[DFT (PBEsol)] NbSi3C4 (space group P3m1), neutral Si-on-Nb antisite, 32-atom cell: density of electronic states g(E) within roughly 0.4 eV on either side of the Fermi level = 0.202 states/eV per atom